r²SCAN+rVV10 run on monoclinic Ge₄SeTe₃ in P2/c, no. 13 finished: number of 4s electrons per germanium atom in filled states = 1.9, centroid of the occupied Ge 4s PDOS (E_VBM = 0) = -7.63 eV, number of 4p electrons per germanium atom in filled states = 2.1, number of 5s electrons per tellurium atom in filled states = 1.8, centroid of the occupied Te 5s PDOS (E_VBM = 0) = -11.66 eV, number of 5p electrons per tellurium atom in filled states = 4.1
r2SCAN run on Bi2OF4 in C2/c finished: number of 6s electrons per bismuth atom in filled states = 1.8, centroid of the occupied Bi 6s PDOS (E_VBM = 0) = -7.37 eV, number of 6p electrons per bismuth atom in filled states = 1.1, centroid of the occupied Bi 6p PDOS (E_VBM = 0) = -3.54 eV, number of 2p electrons per oxygen atom in filled states = 5.0, centroid of the occupied O 2p PDOS (E_VBM = 0) = -1.80 eV
r²SCAN+U run on Ba4YNp3O12 in C2/m finished: number of 5p electrons per barium atom in filled states = 5.9, centroid of the occupied Ba 5p PDOS (E_VBM = 0) = -12.68 eV, number of 4d electrons per yttrium atom in filled states = 1.2, centroid of the occupied Y 4d PDOS (E_VBM = 0) = -3.58 eV, number of 6d electrons per neptunium atom in filled states = 1.5, centroid of the occupied Np 6d PDOS (E_VBM = 0) = -4.15 eV
r2SCAN run on tetragonal FrNb₃O₁₀Ra₂ in P4/mmm, no. 123 finished: number of 4d electrons per niobium atom in filled states = 2.6, centroid of the occupied Nb 4d PDOS (E_VBM = 0) = -3.46 eV, number of 2p electrons per oxygen atom in filled states = 5.0, centroid of the occupied O 2p PDOS (E_VBM = 0) = -2.13 eV
r2SCAN run on Hf3GeO8 in I-42m finished: number of 5d electrons per hafnium atom in filled states = 1.6, centroid of the occupied Hf 5d PDOS (E_VBM = 0) = -3.33 eV, number of 4s electrons per germanium atom in filled states = 0.6, centroid of the occupied Ge 4s PDOS (E_VBM = 0) = -7.10 eV, number of 4p electrons per germanium atom in filled states = 0.9, centroid of the occupied Ge 4p PDOS (E_VBM = 0) = -4.35 eV
r2SCAN run on cubic AuPdZn₂ in Fm3̄m, no. 225 finished: number of 4d electrons per palladium atom in filled states = 9.6, occupied Pd 4d band center relative to the Fermi level = -3.13 eV, number of 5d electrons per gold atom in filled states = 9.8, occupied Au 5d band center relative to the Fermi level = -5.27 eV, number of 3d electrons per zinc atom in filled states = 10, occupied Zn 3d band center relative to the Fermi level = -7.70 eV
r2SCAN run on rhombohedral Ga₂InSr₄ in R3̄m, no. 166 finished: number of 5s electrons per indium atom in filled states = 1.7, occupied In 5s band center relative to the Fermi level = -5.13 eV, number of 5p electrons per indium atom in filled states = 2.5, occupied In 5p band center relative to the Fermi level = -1.41 eV, number of 4s electrons per gallium atom in filled states = 1.7, occupied Ga 4s band center relative to the Fermi level = -5.65 eV
r2SCAN run on KBi3O4I2 in Amm2 finished: number of 2p electrons per oxygen atom in filled states = 5.0, centroid of the occupied O 2p PDOS (E_VBM = 0) = -2.70 eV, number of 5p electrons per iodine atom in filled states = 5.5, centroid of the occupied I 5p PDOS (E_VBM = 0) = -1.24 eV
r2SCAN run on orthorhombic AlHfRu in Cmcm, no. 63 finished: number of 5d electrons per hafnium atom in filled states = 2.9, occupied Hf 5d band center relative to the Fermi level = -2.27 eV, number of 4d electrons per ruthenium atom in filled states = 7.5, occupied Ru 4d band center relative to the Fermi level = -2.48 eV, number of 3p electrons per aluminum atom in filled states = 2.2, occupied Al 3p band center relative to the Fermi level = -3.55 eV
r²SCAN+U run on monoclinic O₁₂SbTl₂U₃ in C2/m, no. 12 finished: number of 6s electrons per thallium atom in filled states = 1.9, centroid of the occupied Tl 6s PDOS (E_VBM = 0) = -3.76 eV, number of 6p electrons per thallium atom in filled states = 0.4, centroid of the occupied Tl 6p PDOS (E_VBM = 0) = -3.03 eV, number of 6d electrons per uranium atom in filled states = 1.6, centroid of the occupied U 6d PDOS (E_VBM = 0) = -4.02 eV
r2SCAN run on tetragonal Al₂Cu₂PdPtTi₂ in P4̄m2, no. 115 finished: number of 3d electrons per titanium atom in filled states = 2.9, occupied Ti 3d band center relative to the Fermi level = -2.23 eV, number of 4d electrons per palladium atom in filled states = 9.2, occupied Pd 4d band center relative to the Fermi level = -4.16 eV, number of 5d electrons per platinum atom in filled states = 8.9, occupied Pt 5d band center relative to the Fermi level = -4.40 eV
r2SCAN run on tetragonal CNiPtY₂ in P4/mmm, no. 123 finished: number of 4d electrons per yttrium atom in filled states = 2.0, occupied Y 4d band center relative to the Fermi level = -2.89 eV, number of 3d electrons per nickel atom in filled states = 8.7, occupied Ni 3d band center relative to the Fermi level = -2.52 eV, number of 5d electrons per platinum atom in filled states = 9.1, occupied Pt 5d band center relative to the Fermi level = -3.15 eV